DFT results

formula; space group; case; theory; remark; activation energy of diffusion at a fixed vacancy concentration [eV]
molybdenum mononitride; Pnma; vacancy-assisted Mg migration, on the Mo site, paired with a V_Mo, axes b < c < a; optB86b-vdW on r2SCAN geometries; "the same calculation in r2SCAN missed its lab check; the perfect host can distort, which makes this less sure; a structure wasn't relaxed in its final electronic state"; 2.79